Computed values

[RPBE] Mo substituting for Al at the coincidence interface of Al3Sc(111) with N-terminated WC-type TaN(0001), one solute atom per 0.87 nm², matched at 1:4 surface cells, rotated by 0°, TaN strained by -1.6% and -1.6% (remark: the same calculation in r2SCAN missed its lab check; an idealized interface, with no sites tried inside the TaN; a lower, rearranged form isn't counted; the conductor would break within itself first; the fracture surfaces are metastable): Rice-Wang change in the work of separation per solute atom (negative if embrittling) (solute on the Al3Sc fracture surface) = 0.40 eV
[rev-vdW-DF2] the reaction Co(CH2CHCH2)(CO)3* → Co(CH2CHCH2)(CO)2* + CO* on Co(0001) (remark: this method missed its lab check; it probably has a faster way to split; the saddle is mainly another motion than the bond's breaking): energy of the transition state relative to the gas-phase reactant = -2.49 eV
[PBEsol ΔSCF on r2SCAN+rVV10 geometries] clean GaN(10-10) surface, Al atom (bonded to 3 Cl, and to 2 N and Ga of the surface) of intact adsorbed AlCl3, adsorbate coverage of 1.01 per nm² (remark: not checked against measurements; at best metastable, as a reacted form is lower): core-level Al 2p3/2 binding-energy shift (relative to Al bonded to 3 Cl in gaseous AlCl3) = -2.55 eV
[PBEsol] amorphous InGaZnO4 with 6.9 OH per nm², band of the Ga-O stretch of O bonded to Ga and Si (one mode per cell) at the reacting site before the step O-SiH2(NEt2)* + H2O → O-SiH2(OH)* + HNEt2 (earlier: SiH2(NEt2)2 binds at O-H and loses NEt2 as HNEt2), 1.2 nm² cell (remark: such values missed their lab check in r2SCAN+rVV10; one small patch, and a learned potential made the glass): harmonic wavenumber = 566 cm-1